Computed values

Compound; Symmetry; Method; Remark; Conduction-band effective mass [m₀]
TaIrZn2; F-43m; r²SCAN+SOC; doubtful: the gap is so narrow that the bands may be inverted; 0.87
trigonal strontium magnesium sulfide Sr₂MgS₃; P3̄m1; r2SCAN; -; 0.44
ScF3; Pm-3m; LDA; doubtful; 1.54
cubic titanium rhodium arsenide TiRhAs; F4̄3m; LDA; -; 0.60